{"formula": "ordered Ga1.5Al0.5NP", "sg": "P3m1, No. 156", "xc": "MACE-MPA-0 (machine-learned potential)", "formation energy [eV/atom]": -0.4}
{"formula": "GeBi3SbSe7", "sg": "P3m1, No. 156", "xc": "r2SCAN", "remark": "doubtful: it includes the strain energy of another functional's geometry", "formation energy [eV/atom]": -0.3}
{"formula": "NbMoRu6", "sg": "P4/mmm", "xc": "PET-OMat-S (machine-learned potential)", "formation energy [eV/atom]": -0.1}
{"formula": "CsInTi2O6", "sg": "P4/mmm, No. 123", "xc": "PBE", "formation energy [eV/atom]": -2.2}
{"formula": "W2MoN3", "sg": "Imm2", "case": "Imm2 order with 42% unlike pairs", "xc": "PET-OMAD-S (machine-learned potential)", "formation energy [eV/atom]": -0.4}
{"formula": "NaAgF2", "sg": "P3m1, No. 156", "xc": "PET-MAD-S 1.6 (machine-learned potential)", "formation energy [eV/atom]": -2.1}
{"formula": "Zr3Cd", "sg": "Pm-3m, No. 221", "xc": "PBE", "formation energy [eV/atom]": -0.1}
{"formula": "ordered Cd0.5Zn0.5MnSe2", "sg": "Pm, No. 6", "xc": "PBE", "remark": "not the ground state", "formation energy [eV/atom]": -0.5}